Computed values

WC run on LuAu4 (I4/m), (100) slab, d_slab = 9.9 Å (remark: doubtful: it includes the strain energy of another functional's geometry) finished: E_surf = 1.54 J m⁻²